DFT results

According to DFT-LDA, ordered Hf0.5Ti0.5NbGe4 (C222) (remark: doubtful: it includes the strain energy of another functional's geometry) has an energy of mixing from TiNbGe4 and HfNbGe4 in the F222 structure of 0.540 meV/atom.